We ran r2SCAN on Sr2InSbO6 (P21/c, no. 14) and found that its RMS atomic displacement (Sb, a axis, 298 K) is 0.053 Å, its root mean square displacement (RMSD) of Sb along the crystallographic b axis at 298 K is 0.053 Å, its √⟨u_c²⟩ of Sb at 298 K is 0.052 Å, its RMS atomic displacement (O, a axis, 298 K) is 0.087 Å, its root mean square displacement (RMSD) of O along the crystallographic b axis at 298 K is 0.092 Å and its √⟨u_c²⟩ of O at 298 K is 0.088 Å.

We ran r²SCAN+U on Ca2HfVO6 (P21/c) and found that its RMS atomic displacement (Ca, a axis, 298 K) is 0.083 Å, its root mean square displacement (RMSD) of Ca along the crystallographic b axis at 298 K is 0.082 Å, its √⟨u_c²⟩ of Ca at 298 K is 0.084 Å, its RMS atomic displacement (Hf, a axis, 298 K) is 0.060 Å, its root mean square displacement (RMSD) of Hf along the crystallographic b axis at 298 K is 0.055 Å and its √⟨u_c²⟩ of Hf at 298 K is 0.057 Å.

We ran r2SCAN on monoclinic BaCO3 (P21/m) and found that its RMS atomic displacement (Ba, a axis, 298 K) is 0.098 Å, its root mean square displacement (RMSD) of Ba along the crystallographic b axis at 298 K is 0.095 Å, its √⟨u_c²⟩ of Ba at 298 K is 0.104 Å, its RMS atomic displacement (C, a axis, 298 K) is 0.101 Å, its root mean square displacement (RMSD) of C along the crystallographic b axis at 298 K is 0.097 Å and its √⟨u_c²⟩ of C at 298 K is 0.109 Å.

When CrNbSe4S (P21/m, no. 11) is calculated with r²SCAN+rVV10, the RMS atomic displacement (Cr, a axis, 298 K) is 0.092 Å, the root mean square displacement (RMSD) of Cr along the crystallographic b axis at 298 K is 0.087 Å, the √⟨u_c²⟩ of Cr at 298 K is 0.081 Å, the RMS atomic displacement (Nb, a axis, 298 K) is 0.080 Å, the root mean square displacement (RMSD) of Nb along the crystallographic b axis at 298 K is 0.070 Å and the √⟨u_c²⟩ of Nb at 298 K is 0.080 Å.

When SrAgO2 (C2/m) is calculated with r2SCAN, the RMS atomic displacement (O, a axis, 298 K) is 0.093 Å, the root mean square displacement (RMSD) of O along the crystallographic b axis at 298 K is 0.092 Å and the √⟨u_c²⟩ of O at 298 K is 0.110 Å.

We ran r2SCAN on lithium yttrium double tungstate (P2/c, no. 13) and found that its RMS atomic displacement (W, a axis, 298 K) is 0.073 Å, its root mean square displacement (RMSD) of W along the crystallographic b axis at 298 K is 0.086 Å, its √⟨u_c²⟩ of W at 298 K is 0.078 Å, its RMS atomic displacement (O, a axis, 298 K) is 0.101 Å, its root mean square displacement (RMSD) of O along the crystallographic b axis at 298 K is 0.112 Å and its √⟨u_c²⟩ of O at 298 K is 0.100 Å.

When palladium thiophosphate (P-3m1, no. 164) is calculated with r²SCAN+rVV10, the √⟨u_c²⟩ of Pd at 298 K is 0.114 Å, the u_rms of Pd perpendicular to c at 298 K is 0.114 Å, the √⟨u_c²⟩ of P at 298 K is 0.104 Å, the u_rms of P perpendicular to c at 298 K is 0.124 Å, the √⟨u_c²⟩ of S at 298 K is 0.122 Å and the u_rms of S perpendicular to c at 298 K is 0.137 Å.

We ran r²SCAN+rVV10 on SrCaZnSbAs (Cmc21) and found that its RMS atomic displacement (As, a axis, 298 K) is 0.087 Å, its root mean square displacement (RMSD) of As along the crystallographic b axis at 298 K is 0.096 Å and its √⟨u_c²⟩ of As at 298 K is 0.119 Å.